Calculated properties

With r2SCAN+rVV10, we obtain for Ti3CTe3 [P21/m] an interband ε_2 at 0.5 eV of 29, an interband ε_2 at 0.75 eV of 18, an interband ε_2 at 1 eV of 15, an interband ε_2 at 1.25 eV of 21, an interband ε_2 at 1.5 eV of 18 and an interband ε_2 at 2 eV of 14.

With r²SCAN, we obtain for PtFe2 [Fd-3m] an interband ε_2 at 3 eV of 22 and an interband ε_2 at 5 eV of 7.5.